Computed values

Hf-site Mn in hafnon (HfSiO4) (charge -2, spin 5/2, about D2d symmetry, nucleus: O with 1 Si at 1.60 Å, 1 Hf at 2.03 Å and 1 Mn at 2.42 Å, 2.42 Å from the atom with the most spin, mean of 4 alike) was studied in DFT-HSE06, where its principal component of A(¹⁷O) with the smallest absolute value equals -3.38 MHz, its intermediate-magnitude principal value of the ¹⁷O hyperfine tensor equals -3.59 MHz, its ¹⁷O principal hyperfine coupling constant (largest in magnitude) equals -6.91 MHz and its core-polarisation term of the isotropic ¹⁷O HFCC equals 0.45 MHz. An O atom (bonded to 1 In, 1 Ga and 1 Zn; 3.04 Å from the defect) at an O vacancy holding one H (charge -1; as H on metal; the missing O was bonded to 1 Ga and 2 Zn; nearest metals Zn at 1.2 Å, Zn at 1.8 Å, Ga at 1.9 Å, Zn at 3.3 Å and Ga at 3.8 Å) in a-InGaZnO4 (low density, 5.53 g/cc) was studied in LAK on r2SCAN geometries (remark: such values missed their lab check; a learned potential made the glass; it may ionize in a larger cell; metals trap two of the electrons, and in HSE06 such forms are almost never as stable as charge +1), where its nuclear quadrupole coupling constant C_Q of ¹⁷O equals 4.36 MHz. Within harmonic transition-state theory on rev-vdW-DF2, the reaction Ni(tmeda)Cl2* → Ni(CH3N(CH3)CH2CHN(CH3)CH3)Cl2* + H* on Al/Ni-terminated NiAl(110) precovered with 5.5 C2H5 per nm² (1.64 nm² cell, tmeda: tetramethylethylenediamine) (remark: this method missed its lab check on clean surfaces' barriers; the layer has a lower arrangement that the search missed; the layer rearranges into a higher form than its reference, and a lower one may exist; the search may have missed a lower arrangement of the layer; the barrier may be too low, as DFT didn't follow the whole path; only an estimate, as no saddle converged; may be too fast, as any rise to the separated fragments isn't counted) is found to have a log10 of the rate constant of the forward reaction in s⁻¹ at 200 °C of -11.0, a log10 of the rate constant of the forward reaction in s⁻¹ at 300 °C of -6.5, a log10 of the rate constant of the forward reaction in s⁻¹ at 400 °C of -3.3 and a log10 of the reactive uptake coefficient at 300 °C, excluding site blocking by the layer of -15.7. Within r2SCAN+rVV10, one cadmium atom on an unsupported 1T-HfSe2 monolayer with two selenium vacancies, one on each side, at the closest possible distance (at its most stable site) is found to have an absolute out-of-plane displacement from the sheet mid-plane of 1.87 Å, a QTAIM charge of Cd of -0.01 e and a shortest cadmium–hafnium distance of 3.09 Å. the ligand-exchange pathway from TaH2F3 + AlH3 to TaH3F2 + AlH2F in the gas phase was studied in collision-limit rate theory on PW6B95-D3(BJ)//ωB97X-D3(BJ) (remark: not checked against measurements; no saddle was found, and the real rate may be far lower; the pair may be trapped as a complex), where its log10 of an upper limit on the rate constant (cm³ molecule⁻¹ s⁻¹) at 100 °C in the high-pressure limit equals -9.4, its log10 of an upper limit on the rate constant (cm³ molecule⁻¹ s⁻¹) at 200 °C in the high-pressure limit equals -9.3, its log10 of an upper limit on the rate constant (cm³ molecule⁻¹ s⁻¹) at 300 °C in the high-pressure limit equals -9.3 and its log10 of an upper limit on the rate constant (cm³ molecule⁻¹ s⁻¹) at 400 °C in the high-pressure limit equals -9.2. An O atom (bonded to 3 In; 2.82 Å from the defect) at an O vacancy (charge +2; the missing O was bonded to 4 In; nearest metals In at 2.2 Å, In at 2.6 Å, In at 2.7 Å, In at 2.8 Å and In at 3.6 Å) in amorphous In2O3 was studied in HSE06 on r2SCAN geometries (remark: such values missed their lab check; a learned potential made the glass; includes a lasting rearrangement of the glass), where its nuclear quadrupole coupling constant C_Q of ¹⁷O equals 6.91 MHz. Within DFT-r2SCAN, a Ga atom (bonded to 5 O; 2.36 Å from the defect) at interstitial H (charge -1; as a hydroxyl; nearest metals Ga at 2.4 Å, In at 2.8 Å, Ga at 2.9 Å, Ga at 3.1 Å and Ga at 3.4 Å) in amorphous In-Ga-O with In:Ga = 1:2 (remark: such values missed their lab check; a learned potential made the glass; metals trap two of the electrons, and in HSE06 such forms are almost never as stable as charge +1) is found to have a C_Q(⁷¹Ga) of 17.3 MHz and an electric field gradient asymmetry parameter of 0.25. Ag dissolved in cubic HfC [Fm-3m, no. 225] (rich limits from the elemental reference phases or the onset of spontaneous vacancy formation, neglecting secondary compound phases) was studied in RPBE on r2SCAN geometries (remark: the same calculation in r2SCAN missed its lab check), where its equilibrium activation energy Q for diffusion via C vacancies in the Hf-rich limit, measured from its lowest-energy site equals 3.41 eV and its activation energy for C-vacancy-mediated diffusion at equilibrium under C-rich conditions, referenced to the most stable site equals 4.53 eV.